GGA-PBE run on Ba2PbTi3O9 (P3m1) (remark: doubtful: the cell and its end members may not have kept one structure) finished: E_mix (ref. BaTiO3 and PbTiO3, both R3m) = 2.053 meV atom⁻¹